Computed values

Li4Cu2Zn7Al4Se16 (space group I-42m); DFT-r2SCAN; net magnetic moment μ 0.00 μ_B/atom
AgCuSb2Se4 (space group P2_1/m); r2SCAN+D4; net magnetic moment μ 0.00 μ_B/atom
perovskite HoGaO3; DFT-r2SCAN (remark: 4f moments left out); net magnetic moment μ 0.00 μ_B/atom
Li12Mo5O20(AsO4) (space group P1); DFT-r2SCAN (remark: the magnetic order is undecided); net magnetic moment μ 0.02 μ_B/atom
CaTa2O6 (space group P-31m); DFT-r2SCAN; net magnetic moment μ 0.00 μ_B/atom
Zr3Te2 (space group I4/mmm); r2SCAN+rVV10; net magnetic moment μ 0.00 μ_B/atom
AcTa2Ru3 (space group P4/mmm); DFT-r2SCAN; net magnetic moment μ 0.00 μ_B/atom
K4GaNbN4 (space group Pban); DFT-PBEsol; net magnetic moment μ 0.00 μ_B/atom
Ni2Sn (space group P6_3/mmc); DFT-PBEsol; net magnetic moment μ 0.00 μ_B/atom
BiMg2HgAl5Te9 (space group P1); r2SCAN+rVV10; net magnetic moment μ 0.00 μ_B/atom
CaY2Ir2GeSi2 (space group Cmcm); DFT-r2SCAN; net magnetic moment μ 0.00 μ_B/atom
ordered CoSe0.375S1.625 (space group Pm); DFT-r2SCAN; net magnetic moment μ 0.33 μ_B/atom
LiGdHg6Cd4Te4Se8 (space group P1); r2SCAN+rVV10 (remark: the magnetic order is undecided); net magnetic moment μ 0.29 μ_B/atom
BaLaCuTiO6 (space group P4/mmm); r2SCANh; net magnetic moment μ 0.00 μ_B/atom
NaTi2O2N (space group P-3m1); DFT-r2SCAN; net magnetic moment μ 0.00 μ_B/atom
Pb2BiVO6 (space group Cmc2_1); DFT-r2SCAN; net magnetic moment μ 0.00 μ_B/atom
La2Hf2O7 (space group P2_1); DFT-HSE06; net magnetic moment μ 0.00 μ_B/atom
LuScAl19B42 (space group Pm); DFT-r2SCAN; net magnetic moment μ 0.00 μ_B/atom
Mn5Ga2Si (space group I4/mmm); DFT-r2SCAN (remark: the magnetic order is undecided); net magnetic moment μ 0.84 μ_B/atom
Li2MgPd2 (space group R-3m); DFT-r2SCAN; net magnetic moment μ 0.00 μ_B/atom
Zr3Ti3W4Se6S14 (space group P3); r2SCAN+rVV10; net magnetic moment μ 0.00 μ_B/atom
Cs2AgTaTe4 (space group Fddd); r2SCAN+rVV10; net magnetic moment μ 0.00 μ_B/atom
Tl8HfTi3O20 (space group Pm); DFT-HSE06; net magnetic moment μ 0.00 μ_B/atom
CdIn2SnN4 (space group Pmc21); r2SCAN+rVV10; net magnetic moment μ 0.00 μ_B/atom